Compound & Symmetry & System & Functional & Remark & Result \\
\hline
bare NiAl(110) & - & surface Al atom (bonded to 6 Ni and 4 Al, and to Cl of the adsorbate; level with the adsorbate-free surface's top heavy atom) beside reacted Si2Cl6 (split into Cl5Si2 (on Ni) and Cl (on Al and Ni)), coverage 1.08 per nm² & RPBE ΔSCF on r2SCAN+rVV10 geometries & its lab check passed, but had no case like this; its calibration, in a metal, may not carry over; other products may be lower & core-level Al 2p3/2 binding energy (from the Fermi level, calibrated to one measured line) 72.98 eV \\
gaseous SiH(NEt2)2⁺ & - & singlet, cation of: bis(diethylamido)hydridosilicon & ωB97X-D3(BJ) & - & Hirshfeld charge on the Si atom 0.61 e; Hirshfeld charge on the lone H on the central Si -0.01 e; Hirshfeld charge on each diethylamido ligand 0.20 e \\
Ga-for-Zn substitution at the (10-10) 180° domain wall of wurtzite-structure ZnO & - & the zigzag inversion boundary IDB*, charge +1, one defect per 101 Å² of wall, wall moving held flat & HSE06 on r2SCAN+rVV10 geometries & not checked against measurements & barrier for the same area of wall without the defect 1.474 eV \\
interstitial F in amorphous In-Ga-Zn oxide (In:Ga:Zn = 2:2:1) & - & charge -1, as a fluoride ion, with F bonded to Zn at 2.09 Å, In at 2.27 Å, In at 2.32 Å & r²SCAN & a learned potential made the glass & highest harmonic wavenumber of the defect's atoms, with the host held 320 cm-1; Bader charge of that F -0.80 e \\
amorphous InGaZnO4 & - & O atom (bonded to 2 In, 1 Ga and 1 Zn; 2.90 Å from the defect) at an O vacancy holding two H (charge 0; as two H on metals; the missing O was bonded to 2 In and 1 Ga; nearest metals In at 2.0 Å, Ga at 2.0 Å, In at 2.9 Å, Ga at 3.6 Å and Ga at 3.9 Å) & r²SCAN & not checked against measurements; a learned potential made the glass; includes a lasting rearrangement of the glass; with the core hole its sign may differ & initial-state O 1s binding-energy shift (relative to its element's mean in the defect-free film) 0.28 eV; initial-state O 1s binding-energy shift (relative to the same atom without the defect) -0.10 eV \\
cubic Mo & Im-3m & B bound to a monovacancy, B next to 13 Mo & PBEsol on rescaled r2SCAN geometries & not checked against measurements & binding energy of interstitial B to the vacancy (positive if they attract, without zero-point energy) 2.74 eV; binding energy of interstitial B to the vacancy (positive if they attract, with zero-point energy from r2SCAN) 2.83 eV \\
the gas-phase dissociative electron attachment e⁻ + BH(OEt) → B(OEt) + H⁻ & - & - & B2GP-PLYP-D3(BJ)//ωB97X-D3(BJ) & not checked against measurements & thermochemical threshold energy at 0 K 1.89 eV \\
gaseous RhH(CO)3 & - & name: tricarbonylhydridorhodium & ωB97M-V without VV10//ωB97X-D3(BJ) & not checked against measurements & mean static electronic polarizability 12.2 Å³ \\
slab model of the orthorhombic Pca21 HfO2 (011) surface (free-standing, 8 cation layers) & - & polar axis c, in-plane lattice relaxed, with areas as cut, with 1 × (OH⁻ added on the positive face and H⁺ added on the negative face) per 37 Å² cell & r2SCAN+rVV10 & not checked against measurements; rough, as the bare film leaves this phase & energy change from the bare film (per pair of charges put on the faces, taking up H2O, negative if favorable) 0.028 eV \\
hydroxylated monoclinic ZrO2(-111), with 4.5 bridging OH per nm² & - & HfCl4 adsorbed on a full inhibitor layer of ethanol (bound by EtOH + OH* → C2H5O* + H2O; 4.5 per nm²), less one molecule per cell,, 1.33 nm² cell & optB88-vdW//r2SCAN+rVV10 & not checked against measurements; includes a rearrangement of the surface & molecular adsorption energy (negative if bound) -2.62 eV \\
cubic C & Fd-3m & under a constant hydrostatic tension of 2 GPa, in shear on (111) along [11-2], other stresses relaxed, stress and strain counted from the hydrostatic state & HSE06 on r2SCAN geometries & not checked against measurements & ideal shear strength (estimated at r2SCAN's peak strain) 103.1 GPa \\
lutetium–osmium neutral-atom pair in isolation & - & lowest electronic state found, classical scattering by the repulsive part of the potential, by centre-of-mass energy & scalar-relativistic LDA & not checked against measurements & momentum-transfer cross section (at 100 eV) 4.87 Å²; momentum-transfer cross section (at 300 eV) 3.39 Å²; momentum-transfer cross section (at 1000 eV) 2.09 Å²; momentum-transfer cross section (at 3000 eV) 1.25 Å² \\
beta-Si3N4 & - & complex of O replacing N and Ge replacing Si (O_N–Ge_Si), charge 0, spin 1/2, on the N site with 3 Si at a mean 1.73 Å, about Cs symmetry, nucleus: Si with 4 N at 1.71 to 1.76 Å, 2.78 Å from the atom with the most spin, mean of 2 alike & r2SCAN on HSE06 geometries & this charge is never the stable one; the isotropic part lacks core polarization & isotropic ²⁹Si hyperfine coupling a -0.87 MHz; axial ²⁹Si hyperfine coupling b (A∥ = a + 2b) -1.15 MHz \\
the aqueous oxidation of the Ge-Si bond of GeH2(SiH3)-SiH3 (a cluster model of SiGe) by H2O2 with HF & - & 3 further explicit waters, etchant at 1 mol/L, its parts already together, one-step oxidation & ωB97M-V/SMD//B3LYP-D4 & this method missed its lab check & Gibbs energy of the reactant complex relative to the separated reactants (25 °C) 30.4 kJ/mol; Gibbs energy of the transition state relative to the separated reactants (Ge-O forms, Si-O forms, Ge-Si breaks, O-O breaks and 4 H transfers, 25 °C) 118.4 kJ/mol; Gibbs energy of the product complex relative to the separated reactants (25 °C) -402.9 kJ/mol \\
alpha-Al2O3 & R-3c & Ga on Al's site, charge -2, Ga relaxed off the site & PBEsol & - & on-site force constant of Ga (softest direction) 4.6 eV/Å²; on-site force constant of Ga (intermediate direction) 11.7 eV/Å²; on-site force constant of Ga (stiffest direction) 11.7 eV/Å² \\
cubic RuO4 & - & - & r2SCAN+rVV10//rev-vdW-DF2 & not checked against measurements & harmonic enthalpy of formation at 298 K (from solid Ru and O2 gas at 1 bar) -0.657 eV/atom \\
wurtzite-type AlN with boron substituted on 16.7% of the cation sites & - & (0001) film at -2% biaxial strain, one quasi-random Al40B8N48 cell & r²SCAN & the same calculation in HSE06 missed its lab check & calculated band gap (counting any defect levels) 4.8 eV \\
the aqueous cleavage of the P-O bond of PO(OH)2-OPO(OH)2 (a cluster model of phosphosilicate glass) by HF & - & 3 further explicit waters, etchant at 1 mol/L, associative path & ωB97M-V/SMD//B3LYP-D4 & this method missed its lab check & electronic energy of the product complex relative to the separated reactants -111.6 kJ/mol \\
gas-phase dissociative ionization e⁻ + SbCl2(OMe) → SbCl2⁺ + OCH3 + 2 e⁻ & - & - & ωB97M-V//ωB97X-D3(BJ) & not checked against measurements & thermochemical threshold energy at 0 K 11.38 eV \\
trimethylgallium, Ga(CH3)3, on bare Pd(111) & - & coverage 0.95 per nm², reacted: split into GaCH3 (on Pd) and 2 × CH3 (on Pd), 2 Ga-C bonds opened & vdW-DF2 & - & shortest bond from adsorbate Ga to surface Pd 2.48 Å \\
Cl_O defect in a-In-Ga-Zn-O with a cation ratio of In:Ga:Zn = 1:1:4 & - & charge -1, as a chloride ion, with two electrons trapped near it, with Cl bonded to Ga at 2.49 Å, Zn at 2.51 Å, Zn at 2.62 Å, In at 2.78 Å & r²SCAN & a learned potential made the glass; in a larger cell the conduction band may take its electrons & highest harmonic wavenumber of the defect's atoms, with the host held 216 cm-1; Bader charge of that Cl -0.69 e \\
cubic Al & Fm-3m & under a constant hydrostatic pressure of 4 GPa, in shear on (111) along [11-2], other stresses relaxed, stress and strain counted from the hydrostatic state & r²SCAN & past the first instability in r2SCAN & stiffness of the softest long-wavelength acoustic wave (at 17.5% shear strain) 5.7 GPa \\
monoclinic ordered In0.125Al0.875N & Cm & Fe replacing In (Fe_In), an ordered alloy & DD-RSH-CAM & - & distance from the Fe atom to its nearest neighbour, N (charge +1) 1.91 Å; displacement of the Fe atom from the lattice site (charge +1) 0.02 Å; distance from the Fe atom to its nearest neighbour, N (charge 0) 1.95 Å; displacement of the Fe atom from the lattice site (charge 0) 0.02 Å; distance from the Fe atom to its nearest neighbour, N (charge -1) 2.04 Å; displacement of the Fe atom from the lattice site (charge -1) 0.01 Å \\
*SiF2I → *SiF2 + *I on t-MoSi2(112) (tetragonal phase, Si-terminated) & - & - & optB88-vdW//rev-vdW-DF2 & not checked against measurements & reaction energy (each species adsorbed separately) -0.24 eV \\